DFT results

According to DFT (PBEsol), Pb2FeBiO6 [Fm-3m] (at 5 GPa) (remark: not the ground state) has an average volume per atom of 13 Å³ per atom.
According to r2SCAN+SOC, SSnTe [P-6m2] (at the lattice parameters of WSTe) has a DOS within ~0.4 eV of EF of 0.469 states/eV per atom.
According to PW91, Cd5Se2Te3 [Cm] (remark: doubtful: it includes the strain energy of another functional's geometry) has a formation energy per atom of -0.5 eV/atom.
At the RPBE level, GaO3Sc [R3m] (at the lattice parameters of GaAlO3) shows an electron band mass of 0.69 m_0.
According to PBE+D4, KAgCl2 [P-3m1] has a calculated direct band gap of 2.728 eV.
At the DFT (PBEsol) level, Al4AuCu [I422] (uniaxial strain ∥ [001]: +2%, transverse dimensions constant) shows a DOS within ~0.2 eV of EF of 0.353 states/eV per atom, a total energy per atom referenced to zero strain of 3.782 meV/atom and a uniaxial stress σ (positive in tension) of 3.759 GPa.
According to PET-OMat-S (machine-learned potential), Ag3In [P-3m1] ((0001) biaxial strain, ε = +2.4%) (remark: without LO-TO splitting) has a highest Γ-point phonon frequency of 155 cm⁻¹.
At the PET-OMat-S (machine-learned potential) level, Cu4Ni [R-3m] (+2.4% uniaxial strain parallel to [0001]) shows an average volume per atom of 12 Å³ per atom.
According to DFT (PBEsol), NaScTe2 [I4/mcm] has a lowest zone-center optical phonon frequency (negative if imaginary) of 37.68 cm⁻¹.
According to DFT (PBE), As7Ga5In2 [R3m] has an average volume per atom of 25 Å³ per atom.
At the PBE+U level, Co3Cr8MnO16 [P-4m2] shows an average volume per atom of 11 Å³ per atom.
According to DFT (PBEsol), AgO2Sc [R3m] (remark: doubtful) has a hole conductivity effective mass (directional harmonic mean) of 3.200 m_0.
According to DFT (PBEsol), CrMoO12Re2 [P4mm] has an average volume per atom of 13 Å³ per atom.
At the HSE06@PBE level, Li2NbO6Ta [C2] ((001) biaxial strain, ε = +0.75%) shows a calculated direct band gap of 5.885 eV.
At the DFT (PBEsol) level, I2MoP2W [P-6m2] shows a DOS within ~0.2 eV of EF of 0.561 states/eV per atom.
According to Stillinger-Weber (force field), Cd2SSe [P-4m2] (+3.6% [100]/[001] shear strain) has a total energy per atom referenced to zero strain of 4.326 meV/atom and a shear component of the stress tensor of 1.475 GPa.